Calculated properties

Crystal & Symmetry & Functional & Result \\
\hline
U$_2$Mo$_3$Si$_4$ & P2$_1$/c, #14 & r2SCAN meta-GGA & states at the Fermi level per eV per atom of its element (U 6d) 0.21; states at the Fermi level per eV per atom of its element (U 5f) 1.40; states at the Fermi level per eV per atom of its element (Mo 4d) 0.66; states at the Fermi level per eV per atom of its element (Si 3p) 0.079 \\
CaLaMnRuO$_6$ & Pc, #7 & r2SCAN+U & electron effective mass 0.86 electron masses \\
Ba$_4$PtGa$_3$ & Pmm2, #25 & r2SCAN meta-GGA & states at Fermi level with spin-orbit coupling 0.95 per eV per atom \\
CoNiGa$_2$ & P4/mmm, #123 & r2SCAN meta-GGA & absorption of a small sphere in water (400 to 700 nm) 19 μm²/μm³; absorption of a small sphere in water (700 to 1350 nm) 9.2 μm²/μm³ \\
La$_3$Ga$_3$Al$_2$ & Cmcm, #63 & r2SCAN meta-GGA & interband ε2 (0.5 eV) 61; interband ε2 (0.75 eV) 40; interband ε2 (1 eV) 30; interband ε2 (1.25 eV) 23; interband ε2 (1.5 eV) 21; interband ε2 (2 eV) 18 \\
Ba$_5$Ru$_2$O$_{10}$ & P6$_3$/mmc, #194 & r2SCAN meta-GGA & elastic constant (C11) 112 GPa; elastic constant (C12) 59.0 GPa; elastic constant (C13) 67.1 GPa; elastic constant (C33) 236 GPa; elastic constant (C44) 38.8 GPa \\
Pt$_3$GaB & R32, #155 & r2SCAN meta-GGA & shear modulus 34.8 GPa; Young's modulus 98.3 GPa; Poisson ratio 0.41; density 15.1 g/cm³; hydrostatic bulk modulus 187 GPa; universal anisotropy index 1.5 \\
WNi$_3$Rh & P2$_1$/m, #11 & r2SCAN meta-GGA & interband ε2 (0.5 eV) 107; interband ε2 (0.75 eV) 68; interband ε2 (1 eV) 48; interband ε2 (1.25 eV) 45; interband ε2 (1.5 eV) 41; interband ε2 (2 eV) 36 \\
WO$_3$ (tungsten trioxide) & P6$_3$cm, #185 & r2SCAN meta-GGA & electron density of states mass 2.4 m_e; effective density of conduction states at 300 K 9.4e+19 per cm³; distance to the next conduction band 0.18 eV; hole mass 2.0 m_e; hole density of states mass 6.2 m_e; effective density of valence states at 300 K 3.9e+20 per cm³ \\
PbRhH2F8 & C2/m & r2SCAN+rVV10 & mean Bader basin volume (Pb) 22.5 Å³; mean Bader basin volume (Rh) 10.5 Å³; mean Bader basin volume (H) 0.9 Å³; mean Bader basin volume (F) 14.3 Å³ \\
LiBiBr$_4$ & C2/m, #12 & r2SCAN+rVV10 & mean Bader basin volume (Li) 4.0 Å³; mean Bader basin volume (Bi) 21.7 Å³; mean Bader basin volume (Br) 38.2 Å³ \\
Pd$_7$Cu$_4$In & P-1, #2 & r2SCAN meta-GGA & plasma frequency 4.75 eV; rms Fermi velocity 5.81 ×10⁵ m/s; resistivity times mean free path 13.7 ×10⁻¹⁶ Ω m²; lowest plasma frequency 3.99 eV; highest plasma frequency 5.46 eV; resistivity times mean free path along best axis 11.0 ×10⁻¹⁶ Ω m² \\
AgBiVO$_5$ & C2/c, #15 & r2SCAN meta-GGA & absorption of a small sphere in water (400 to 700 nm) 6.0 μm²/μm³; absorption of a small sphere in water (700 to 1350 nm) 10 μm²/μm³ \\
CrP3O9 & Cc & r2SCAN+U & site moments (Cr) 2.43 μB \\
FrMnAlF$_6$ & Imma, #74 & r2SCAN+U & electron density of states mass 0.45 m_e; effective density of conduction states at 300 K 7.6e+18 per cm³; distance to the next conduction band of its spin 1.23 eV; hole mass 47 m_e; hole density of states mass 23 m_e; effective density of valence states at 300 K 2.8e+21 per cm³ \\
Ba$_3$Ca$_4$Au$_4$ & Immm, #71 & r2SCAN meta-GGA & plasma frequency 2.55 eV; rms Fermi velocity 3.22 ×10⁵ m/s; resistivity times mean free path 27.4 ×10⁻¹⁶ Ω m²; lowest plasma frequency 2.34 eV; highest plasma frequency 2.79 eV; resistivity times mean free path along best axis 22.8 ×10⁻¹⁶ Ω m² \\